{"compound": "orthorhombic IrSi", "space_group": "No. 62", "system": "W in solid solution, rich limits set by the pure elements or spontaneous vacancies, ignoring other compounds", "method": "optB86b-vdW on r2SCAN geometries", "remark": "the same calculation in r2SCAN missed its lab check; this route is in doubt", "equilibrium activation energy for diffusion by the Ir vacancy mechanism, relative to its most stable site (Ir-rich limit) [eV]": 5.29, "equilibrium activation energy for diffusion by the Ir vacancy mechanism, relative to its most stable site (Si-rich limit) [eV]": 3.38}